DFT results

- the gas-phase dissociative ionization e⁻ + GeMe3(OMe) → GeMe3 + OCH3⁺ (rearranged) + 2 e⁻: PBE0-D3(BJ)//ωB97X-D3(BJ) (remark: not checked against measurements) 0 K thermochemical limit for the reaction 11.16 eV
- gas-phase ion-pair formation e⁻ + n-Si4H10 → Si2H5⁺ + Si2H5⁻ + e⁻, parent molecule: tetrasilane: CCSD(T)//ωB97X-D3(BJ) (remark: not checked against measurements) 0 K thermochemical limit for the reaction 8.97 eV
- gas-phase dissociative electron attachment e⁻ + GaCl2(SMe) → GaCl2 + SMe⁻: CCSD(T)//ωB97X-D3(BJ) (remark: not checked against measurements) 0 K thermochemical limit for the reaction 1.54 eV
- the gas-phase ion-pair formation e⁻ + SiH2FI → SiH2F⁺ + I⁻ + e⁻: r²SCAN-D4//ωB97X-D3(BJ) (remark: not checked against measurements) 0 K thermochemical limit for the reaction 8.47 eV
- SbO + Br⁻ channel of DEA to gaseous SbOBr: ωB97M-V//ωB97X-D3(BJ) (remark: not checked against measurements) 0 K thermochemical limit for the reaction -0.47 eV
- electron-induced dipolar dissociation of gaseous MnI(CO)2 into I⁻ and Mn(CO)2⁺: B2GP-PLYP-D3(BJ)//ωB97X-D3(BJ) (remark: not checked against measurements; spin-contaminated) 0 K thermochemical limit for the reaction 6.31 eV
- the gas-phase dissociative ionization e⁻ + SiBrI2 → SiI2⁺ + Br + 2 e⁻: ωB97M-V//ωB97X-D3(BJ) (remark: not checked against measurements) 0 K thermochemical limit for the reaction 10.88 eV
- gas-phase dissociative electron attachment e⁻ + Ru(MeCp)(NH2) → Ru(NH2) + MeCp⁻: r²SCAN-D4//ωB97X-D3(BJ) (remark: not checked against measurements) 0 K thermochemical limit for the reaction 2.89 eV
- electron-induced dipolar dissociation of gaseous ZnI2 into I⁻ and ZnI⁺: B2GP-PLYP-D3(BJ)//ωB97X-D3(BJ) (remark: not checked against measurements) 0 K thermochemical limit for the reaction 8.52 eV
- the gas-phase dissociative electron attachment e⁻ + AsCl2(NHMe) → AsCl2⁻ + NHMe: B2GP-PLYP-D3(BJ)//ωB97X-D3(BJ) (remark: not checked against measurements; a ground state's spin is unsure) 0 K thermochemical limit for the reaction 1.08 eV
- gas-phase dissociative ionization e⁻ + Hf(MeCp)Me(OMe) → Hf(MeCp)Me + OCH3⁺ (rearranged) + 2 e⁻: PBE0-D3(BJ)//ωB97X-D3(BJ) (remark: not checked against measurements) 0 K thermochemical limit for the reaction 12.50 eV
- the gas-phase dissociative electron attachment e⁻ + ReOF3 → ReOF2 + F⁻: PBE0-D3(BJ)//ωB97X-D3(BJ) (remark: not checked against measurements) 0 K thermochemical limit for the reaction 0.89 eV
- OH⁺ + SiH2(OH) + 2e⁻ fragmentation channel of gas-phase SiH2(OH)2 under electron impact: CCSD(T)//ωB97X-D3(BJ) (remark: not checked against measurements) 0 K thermochemical limit for the reaction 18.56 eV
- the gas-phase dissociative electron attachment e⁻ + TiCl3(NHMe) → TiCl2(NHMe) + Cl⁻: ωB97M-V//ωB97X-D3(BJ) (remark: not checked against measurements; unsure, as CCSD(T) disagrees) 0 K thermochemical limit for the reaction 0.31 eV
- gas-phase dissociative ionization e⁻ + ZrMeCl → ZrMe + Cl⁺ + 2 e⁻: r²SCAN-D4//ωB97X-D3(BJ) (remark: not checked against measurements; a ground state's spin is unsure) 0 K thermochemical limit for the reaction 18.36 eV
- gas-phase ion-pair formation e⁻ + Ta(NtBu)(OH)2 → Ta(OH)2⁻ + NtBu⁺ (rearranged) + e⁻: r²SCAN-D4//ωB97X-D3(BJ) (remark: not checked against measurements) 0 K thermochemical limit for the reaction 11.35 eV
- gas-phase dissociative electron attachment e⁻ + GaHEt → GaH + C2H5⁻: B2GP-PLYP-D3(BJ)//ωB97X-D3(BJ) (remark: not checked against measurements) 0 K thermochemical limit for the reaction 1.62 eV
- gas-phase dissociative ionization e⁻ + Mg(OH)(OiPr) → Mg(OiPr)⁺ (rearranged) + OH + 2 e⁻: B2GP-PLYP-D3(BJ)//ωB97X-D3(BJ) (remark: not checked against measurements) 0 K thermochemical limit for the reaction 11.75 eV
- gas-phase dissociative electron attachment e⁻ + HfCl3(dmp) → HfCl2(dmp) + Cl⁻, dmp: 3-dimethylaminopropyl: ωB97M-V//ωB97X-D3(BJ) (remark: not checked against measurements) 0 K thermochemical limit for the reaction 1.80 eV
- gas-phase dissociative ionization e⁻ + TiCp(OMe)3 → Ti(OMe)3⁺ + Cp + 2 e⁻: B2GP-PLYP-D3(BJ)//ωB97X-D3(BJ) (remark: not checked against measurements) 0 K thermochemical limit for the reaction 9.62 eV
- gas-phase dissociative electron attachment e⁻ + Sb(iPr)Cl2 → Sb(iPr)Cl⁻ + Cl: B2GP-PLYP-D3(BJ)//ωB97X-D3(BJ) (remark: not checked against measurements) 0 K thermochemical limit for the reaction 2.03 eV
- gas-phase DI channel e⁻ + ReO2F2 → 2e⁻ + ReO2F⁺ + F: PBE0-D3(BJ)//ωB97X-D3(BJ) (remark: not checked against measurements) 0 K thermochemical limit for the reaction 14.36 eV
- electron-impact ion-pair formation of Li⁺ and Br⁻ from gas-phase LiBr: r²SCAN-D4//ωB97X-D3(BJ) (remark: not checked against measurements) 0 K thermochemical limit for the reaction 6.24 eV
- the gas-phase dissociative electron attachment e⁻ + HfCl(OMe)3 → HfCl(OMe)2 + OCH3⁻: r²SCAN-D4//ωB97X-D3(BJ) (remark: not checked against measurements) 0 K thermochemical limit for the reaction 3.55 eV
- gas-phase dissociative electron attachment e⁻ + Ir(MeCp)(cod) → Ir(MeCp)⁻ + cod, cod: 1,5-cyclooctadiene: ωB97M-V//ωB97X-D3(BJ) (remark: not checked against measurements) 0 K thermochemical limit for the reaction 4.14 eV
- gas-phase dissociative electron attachment e⁻ + CH2=CMeCOOMe → CH3OC(O)CCH2⁻ + CH3, parent molecule: methyl methacrylate: ωB97M-V//ωB97X-D3(BJ) (remark: not checked against measurements) 0 K thermochemical limit for the reaction 2.63 eV
- gas-phase dissociative electron attachment e⁻ + GeMeCl → GeMe + Cl⁻: r²SCAN-D4//ωB97X-D3(BJ) (remark: not checked against measurements) 0 K thermochemical limit for the reaction 0.62 eV
- the gas-phase ion-pair formation e⁻ + CH2=CHCN → C2H3⁺ + CN⁻ + e⁻, parent molecule: acrylonitrile: r²SCAN-D4//ωB97X-D3(BJ) (remark: not checked against measurements) 0 K thermochemical limit for the reaction 10.47 eV
- gas-phase EI fragmentation pathway BCl3(NH3) + e⁻ → BCl2(NH3) + Cl⁺ + 2e⁻: PBE0-D3(BJ)//ωB97X-D3(BJ) (remark: not checked against measurements) 0 K thermochemical limit for the reaction 17.85 eV
- neutral loss of OH on electron ionization of gaseous Nb(OH)3 (products: Nb(OH)2⁺ + OH + 2 e⁻): B2GP-PLYP-D3(BJ)//ωB97X-D3(BJ) (remark: not checked against measurements; a ground state's spin is unsure) 0 K thermochemical limit for the reaction 11.58 eV
- Ta⁻ + Br channel of DEA to gaseous TaBr: PBE0-D3(BJ)//ωB97X-D3(BJ) (remark: not checked against measurements; includes a large, rough spin-orbit shift; a ground state's spin is unsure; an atom's spin-orbit lowering may be too small) 0 K thermochemical limit for the reaction 3.50 eV
- gas-phase dissociative ionization e⁻ + (CH2SiH2)3 → C3H11Si3⁺ (SMILES [CH]1[SiH2]C[SiH2]C[SiH2]1) (rearranged) + H + 2 e⁻, parent molecule: 1,3,5-trisilacyclohexane: PBE0-D3(BJ)//ωB97X-D3(BJ) (remark: not checked against measurements) 0 K thermochemical limit for the reaction 9.85 eV